We ran r2SCAN+rVV10 on SiH3(NiPr2) adsorbed on hydroxylated anatase TiO2(001), with 4.7 terminal OH per nm² (coverage 0.78 per nm², intact) (remark: the real surface's reconstruction is left out) and found that its deformation energy of the surface is 0.27 eV, its deformation energy of the adsorbate is 0.12 eV, its interaction energy of the deformed adsorbate and surface is -1.28 eV and its nonlocal dispersion term of the adsorption energy is -0.42 eV.
We ran r2SCAN+rVV10 on CoCp2 adsorbed on fluorinated monoclinic HfO2(-111), with 18.3 F per nm² (adsorbed without dissociation, 0.76/nm²) (remark: the surface is metastable, as it has a lower form; a bond of the surface opens) and found that its deformation energy of the surface is 2.12 eV, its deformation energy of the adsorbate is 0.28 eV, its interaction energy of the deformed adsorbate and surface is -3.36 eV and its nonlocal dispersion term of the adsorption energy is -0.46 eV.
When N₂ on θ = 0.5 ML O (threefold hollows, 2×1) on Mo(110) (adsorbed without dissociation, 0.89/nm²) is calculated with r2SCAN+rVV10, the deformation energy of the surface is 0.19 eV, the deformation energy of the adsorbate is 0.01 eV, the interaction energy of the deformed adsorbate and surface is -0.56 eV, the nonlocal dispersion term of the adsorption energy is -0.17 eV, the zero-point energy change on adsorption is 0.05 eV and the highest harmonic wavenumber of the adsorbate is 2228 cm-1.
We ran r2SCAN+rVV10 on RuCpEt(CO)2 adsorbed on β-Si3N4(0001) with 6.0 NH2 and 6.0 NH per nm² (adsorbed without dissociation, 0.67/nm²) and found that its deformation energy of the surface is 0.01 eV, its deformation energy of the adsorbate is 0.02 eV, its interaction energy of the deformed adsorbate and surface is -0.65 eV and its nonlocal dispersion term of the adsorption energy is -0.40 eV.
We ran r2SCAN+rVV10 on NEt3 adsorbed on amorphous SiO2 with 4.1 F per nm² (adsorbed without dissociation, 0.69/nm²) (remark: one small patch, and a learned potential made the glass; the surface is metastable, as it has a lower form) and found that its deformation energy of the surface is 0.03 eV, its deformation energy of the adsorbate is 0.05 eV, its interaction energy of the deformed adsorbate and surface is -0.70 eV and its nonlocal dispersion term of the adsorption energy is -0.51 eV.
When AlMe3 adsorbed on Ru(0001), with a full layer of H in fcc hollows (coverage 0.99 per nm², intact) is calculated with r2SCAN+rVV10, the deformation energy of the surface is 0.01 eV, the deformation energy of the adsorbate is 0.07 eV, the interaction energy of the deformed adsorbate and surface is -0.69 eV and the nonlocal dispersion term of the adsorption energy is -0.42 eV.
When SOCl2 adsorbed on Si(100)-(2×1), with one Cl on each dimer atom (coverage 0.85 per nm², intact) is calculated with r2SCAN+rVV10 (remark: at best metastable, as a reacted form is lower in r2SCAN+rVV10), the deformation energy of the surface is 0.00 eV, the deformation energy of the adsorbate is 0.00 eV, the interaction energy of the deformed adsorbate and surface is -0.30 eV, the nonlocal dispersion term of the adsorption energy is -0.19 eV, the zero-point energy change on adsorption is 0.01 eV and the highest harmonic wavenumber of the adsorbate is 1263 cm-1.
When atomic H adsorbed on Cu(100), with half a layer of Cl in fourfold hollows (c(2×2)) (coverage of 0.99 nm⁻²) is calculated with r2SCAN+rVV10, the deformation energy of the surface is 0.06 eV, the interaction energy of the deformed adsorbate and surface is -2.39 eV, the nonlocal dispersion term of the adsorption energy is -0.04 eV, the zero-point energy change on adsorption is 0.17 eV and the highest harmonic wavenumber of the adsorbate is 954 cm-1.
When HfBr₄/hydroxylated m-ZrO₂(1̄11), bridging OH density 4.5 nm⁻² (adsorbed without dissociation, 0.75/nm²) is calculated with r2SCAN+rVV10 (remark: a bond of the surface opens), the deformation energy of the surface is 1.91 eV, the deformation energy of the adsorbate is 1.98 eV, the interaction energy of the deformed adsorbate and surface is -7.30 eV, the nonlocal dispersion term of the adsorption energy is -0.66 eV, the zero-point energy change on adsorption is 0.02 eV and the highest harmonic wavenumber of the adsorbate is 229 cm-1.
When HNMe2 adsorbed on TiN(111), with a full layer of O in the places of the next N (adsorbed without dissociation, 1.08/nm²) is calculated with r2SCAN+rVV10 (remark: an idealized termination; a bond of the surface opens), the deformation energy of the surface is 1.02 eV, the deformation energy of the adsorbate is 0.04 eV, the interaction energy of the deformed adsorbate and surface is -2.14 eV and the nonlocal dispersion term of the adsorption energy is -0.27 eV.
When MeOH adsorbed on bare Ir(111) (coverage 0.98 per nm², intact) is calculated with r2SCAN+rVV10, the deformation energy of the surface is 0.03 eV, the deformation energy of the adsorbate is 0.02 eV, the interaction energy of the deformed adsorbate and surface is -0.90 eV, the nonlocal dispersion term of the adsorption energy is -0.27 eV, the zero-point energy change on adsorption is 0.06 eV and the highest harmonic wavenumber of the adsorbate is 3669 cm-1.
We ran r2SCAN+rVV10 on SiMe3(OMe) adsorbed on 4H-SiC(0001), with one OH on each top Si atom (adsorbed without dissociation, 1.02/nm²) (remark: an idealized termination) and found that its deformation energy of the surface is 0.13 eV, its deformation energy of the adsorbate is 0.03 eV, its interaction energy of the deformed adsorbate and surface is -0.71 eV and its nonlocal dispersion term of the adsorption energy is -0.35 eV.
We ran r2SCAN+rVV10 on TaCl₅ on the hydroxylated (111) surface of cubic bixbyite Y₂O₃, 3.1 bridging OH nm⁻² (adsorbed without dissociation, 0.52/nm²) (remark: at best metastable, as a reacted form is lower in r2SCAN+rVV10; a bond of the surface opens) and found that its deformation energy of the surface is 2.02 eV, its deformation energy of the adsorbate is 1.46 eV, its interaction energy of the deformed adsorbate and surface is -7.64 eV, its nonlocal dispersion term of the adsorption energy is -0.55 eV, its zero-point energy change on adsorption is 0.01 eV and its highest harmonic wavenumber of the adsorbate is 365 cm-1.
When Ta(NMe2)5 adsorbed on bare α-Al2O3(0001) (adsorbed without dissociation, 0.73/nm²) is calculated with r2SCAN+rVV10 (remark: partly dissociated, with a bond stretched by over 18%; at best metastable, as a reacted form is lower in r2SCAN+rVV10), the deformation energy of the surface is 1.34 eV, the deformation energy of the adsorbate is 2.73 eV, the interaction energy of the deformed adsorbate and surface is -6.81 eV and the nonlocal dispersion term of the adsorption energy is -1.02 eV.
When TiCl4 adsorbed on GaN(10-10), with one F on each top Ga and one H on each top N (coverage 1.01 per nm², intact) is calculated with r2SCAN+rVV10 (remark: at best metastable, as a reacted form is lower in r2SCAN+rVV10), the deformation energy of the surface is 0.19 eV, the deformation energy of the adsorbate is 1.00 eV, the interaction energy of the deformed adsorbate and surface is -2.30 eV, the nonlocal dispersion term of the adsorption energy is -0.46 eV, the zero-point energy change on adsorption is 0.02 eV and the highest harmonic wavenumber of the adsorbate is 457 cm-1.
When CHF₃ on θ = 0.5 ML O (threefold hollows, 2×1) on W(110) (adsorbed without dissociation, 0.88/nm²) is calculated with r2SCAN+rVV10, the deformation energy of the surface is 0.00 eV, the deformation energy of the adsorbate is 0.00 eV, the interaction energy of the deformed adsorbate and surface is -0.33 eV, the nonlocal dispersion term of the adsorption energy is -0.20 eV, the zero-point energy change on adsorption is 0.01 eV and the highest harmonic wavenumber of the adsorbate is 3130 cm-1.
We ran r2SCAN+rVV10 on GeCl4 adsorbed on bare CoSi2(111), ending in a Si-Co-Si trilayer (coverage 0.91 per nm², intact) (remark: at best metastable, as a reacted form is lower in r2SCAN+rVV10) and found that its deformation energy of the surface is 0.00 eV, its deformation energy of the adsorbate is 0.00 eV, its interaction energy of the deformed adsorbate and surface is -0.43 eV, its nonlocal dispersion term of the adsorption energy is -0.33 eV, its zero-point energy change on adsorption is 0.01 eV and its highest harmonic wavenumber of the adsorbate is 450 cm-1.
We ran r2SCAN+rVV10 on NbCl5 adsorbed on bare C54-TiSi2(001) (coverage 0.64 per nm², intact) (remark: the thin slab distorts; the surface is metastable, as it has a lower form) and found that its deformation energy of the surface is 0.55 eV, its deformation energy of the adsorbate is 3.66 eV, its interaction energy of the deformed adsorbate and surface is -10.01 eV, its nonlocal dispersion term of the adsorption energy is -0.68 eV, its zero-point energy change on adsorption is 0.01 eV and its highest harmonic wavenumber of the adsorbate is 418 cm-1.
We ran r2SCAN+rVV10 on HCOOH adsorbed on AlN(0001) with NH₂ on 3/4 of the top Al atoms and NH₃ on the remaining 1/4 (adsorbed without dissociation, 1.00/nm²) (remark: the slab has an unscreened polarization field; at best metastable, as a reacted form is lower in r2SCAN+rVV10) and found that its deformation energy of the surface is 0.16 eV, its deformation energy of the adsorbate is 0.14 eV, its interaction energy of the deformed adsorbate and surface is -0.94 eV, its nonlocal dispersion term of the adsorption energy is -0.16 eV, its zero-point energy change on adsorption is 0.01 eV and its highest harmonic wavenumber of the adsorbate is 2990 cm-1.
We ran r2SCAN+rVV10 on SiH₃ on an initially clean (110) surface of NiAl (adsorbed without dissociation, 1.08/nm²) and found that its deformation energy of the surface is 0.27 eV, its deformation energy of the adsorbate is 0.48 eV, its interaction energy of the deformed adsorbate and surface is -3.52 eV, its nonlocal dispersion term of the adsorption energy is -0.21 eV, its zero-point energy change on adsorption is 0.08 eV and its highest harmonic wavenumber of the adsorbate is 2140 cm-1.
We ran r2SCAN+rVV10 on SiMe2(NMe2)2 adsorbed on a free monolayer of MoS2, with one top S in 16 missing (adsorbed without dissociation, 0.72/nm²) and found that its deformation energy of the surface is 0.00 eV, its deformation energy of the adsorbate is 0.12 eV, its interaction energy of the deformed adsorbate and surface is -0.73 eV and its nonlocal dispersion term of the adsorption energy is -0.54 eV.